First-principles data

At the HSE06 level, lithium metaantimonate (LiSbO₃) (space group R3c) shows a calculated band gap of 3.88 eV.

According to r2SCAN, Hf2FeNi (space group Fm-3m) has a volume of 15.9 Å³/atom.

According to r2SCAN+rVV10, Y2Cl3 (space group C2/m) has a volume of 25.6 Å³/atom.

At the r2SCAN+rVV10 level, Tl₃NbS₄ (space group I-43m) shows a density of 6.22 g/cm³, an energy above competing phases of -38 meV/atom and a cohesive energy of 4.04 eV/atom.